First-principles data

Task: estimate the r2SCAN+rVV10 result for the reaction O-H* + Si(nPr)(OMe)3 → O-Si(nPr)(OMe)2* + MeOH (first ligand exchange) on amorphous SiO$_{2}$ surface with an OH density of 4.1 nm⁻² (1.45 nm² surface cell) (remark: one patch of a glass that a learned potential made).
Answer: Si-O bond length of the newly formed bond in the product 1.62 Å

Task: estimate the r2SCAN+rVV10 result for the reaction O-H* + SiH2(NEt2)2 → O-SiH2(NEt2)* + HNEt2 (first ligand exchange) on hydroxylated monoclinic HfO$_{2}$(-111) with 2.3 terminal and 2.3 bridging OH/nm² (1.31 nm² surface cell) (remark: the reference surface relaxed to a lower form).
Answer: Si-O bond length of the newly formed bond in the product 1.67 Å

Task: estimate the r2SCAN+rVV10 result for the etch step (*Si)2Si(OH)2 + H2O2(g) → (*Si)Si(OH)3 + *Si(OH) (H2O2 breaking the Si-Si back bond; once the site has reacted with 1 H2O) on Si(100)-(2×1):H with one H on each dimer atom (1.18 nm² surface cell).
Answer: length of the new Si-O bond in the product (shorter of two) 1.65 Å and length of the new Si-O bond in the product (longer of two) 1.69 Å